Y6PTe3S2 (C2/m); r2SCAN+rVV10; 4d-projected electron count per Y site in the occupied bands 2.2; 3p-projected electron count per P site in the occupied bands 3.9; normalized first moment of the occupied P 3p projected density of states about E<sub>F</sub> -3.63 eV; 5s-projected electron count per Te site in the occupied bands 1.6; normalized first moment of the occupied Te 5s projected density of states about E<sub>F</sub> -12.42 eV; 5p-projected electron count per Te site in the occupied bands 4.6
Sc<sub>2</sub>PTe (R-3m, #166); DFT-r2SCAN; 3d-projected electron count per Sc site in the occupied bands 1.9; normalized first moment of the occupied Sc 3d projected density of states about E<sub>F</sub> -2.95 eV; 3p-projected electron count per P site in the occupied bands 4.1; normalized first moment of the occupied P 3p projected density of states about E<sub>F</sub> -3.53 eV; 5s-projected electron count per Te site in the occupied bands 1.7; normalized first moment of the occupied Te 5s projected density of states about E<sub>F</sub> -12.24 eV
C<sub>5</sub>H<sub>5</sub>AgClN<sub>5</sub>O<sub>4</sub> (P-1, #2); r2SCAN+rVV10; 4d-projected electron count per Ag site in the occupied bands 9.8; mean energy of the filled silver 4d states measured from the valence band edge -2.28 eV; 2p-projected electron count per C site in the occupied bands 2.3; mean energy of the filled carbon 2p states measured from the valence band edge -5.67 eV; 2p-projected electron count per O site in the occupied bands 4.7; mean energy of the filled oxygen 2p states measured from the valence band edge -3.89 eV
BiAmV2O8 (I-4m2); DFT-r2SCAN; 6s-projected electron count per Bi site in the occupied bands 1.8; mean energy of the filled bismuth 6s states measured from the valence band edge -9.11 eV; 6p-projected electron count per Bi site in the occupied bands 1.1; mean energy of the filled bismuth 6p states measured from the valence band edge -5.70 eV; 6d-projected electron count per Am site in the occupied bands 1.1; mean energy of the filled americium 6d states measured from the valence band edge -4.61 eV